Simulation summary

RbFe(SeO₃)(SeO₄) [R-3m], (10-110) facet, top layer O, then O, O and Se | r2SCAN+U | local magnetic moment of the topmost Fe atoms 3.87 Bohr magnetons
alpha-tristrontium phosphate (01-15), top layer O, then 2 O, from the bulk band edges | HSE06 | EA 0.43 eV
hafnium(IV) sulfide [R-3m], hafnium interstitial (Hfᵢ), growth conditions giving the lowest defect formation energy | r2SCAN+rVV10 with HSE06 band edges | charge-state +4 formation energy (E_F at the VB maximum) -4.80 eV | charge-state +3 formation energy (E_F at the VB maximum) -3.74 eV
V₃AsTe₃ (11-20) [P6₃/m], top layer a half-occupied layer of As, then V | r2SCAN | local magnetic moment of the topmost V atoms 1.94 Bohr magnetons
barium beryllium fluoride (100) [Pnma], top layer Ba, then F, from the bulk band edges | r2SCAN | E_vac − E_VBM 7.22 eV
PdSn₄ [Ccce] | r2SCAN | minimum palladium–tin bond distance d_min 2.80 Å
cobalt sulfoantimonide (110) [P2₁3], top layer 2 Sb, then CoSbS | r2SCAN | electron work function 4.56 eV
CuCd₂GaTe₄ (110) [I-42m], top layer Cd₂Te₂, then CuGaTe₂, from the bulk band edges | r2SCAN+rVV10 | E_vac − E_VBM 5.07 eV
In₃CrF₆ (11-20) [R-3], top layer In, then In, 4 F, In and F | r2SCAN+U | direction-averaged surface stress (tensile positive) 0.1 N/m
barium metavanadate [C222], barium vacancy (Vac_Ba), Wyckoff site 2a, (x, y, z) = (0, 0, 0), atomic chemical potentials minimizing the defect formation energy | r2SCAN with HSE06 band edges (remark: further charges may be stable) | formation energy ΔE_f with the Fermi level at the center of the bandgap 1.98 eV
Y2CS [R-3m], (01-12) surface, ending in Y over CS, from the bulk band edges | HSE06 (remark: The ionisation energy lies outside the usual range, so it may be wrong) | E_vac − E_VBM 1.84 eV
KNaTe [Pnma], Nd on Na's site | DD-RSH-CAM (remark: further charges may be stable; 4f levels left out) | (+1/+2) double donor level above the valence band 2.57 eV | (+1/+2) double donor level below the conduction band 1.23 eV | (0/+1) donor level above the valence band 3.40 eV | (0/+1) donor level below the conduction band 0.40 eV
SrRuO3 [I4/mcm], neutral O vacancy, site 4a at 0 0 0.25, O-rich | r2SCAN | energy of formation 3.67 eV
Sr3ScP3 [P21/c], Li on Sr's site, site 4e at 0.31 0.74 0.79, in the growth that favours it most | r2SCAN+rVV10 with HSE06 band edges | charge-state +3 formation energy (E_F at the VB maximum) 1.35 eV | charge-state +2 formation energy (E_F at the VB maximum) 2.05 eV | charge-state +1 formation energy (E_F at the VB maximum) 2.21 eV | charge-state 0 formation energy (E_F at the VB maximum) 2.21 eV | charge-state -1 formation energy (E_F at the VB maximum) 2.58 eV
K₂CuNbS₄ (010) [Fddd], top layer 2 S, then K₂CuNb | r2SCAN+rVV10 | occupied surface-state energy relative to the VBM 0.62 eV | direction-averaged surface stress (tensile positive) -0.2 N/m
stannite CuZn₂GaSe₄, gallium-on-zinc antisite defect (GaZn) | r2SCAN with HSE06 band edges | (0/+1) donor level above the valence band 1.78 eV | (0/+1) donor level below the conduction band 0.02 eV